Computed values

CdGa4Sb4Se (Imm2) by HSE06 with spin-orbit coupling => difference between the minimum direct gap and the fundamental gap (HSE06+SOC) 0.00 eV
Ga5As3Te3 (Cm) by HSE06 with spin-orbit coupling => difference between the minimum direct gap and the fundamental gap (HSE06+SOC) 0.00 eV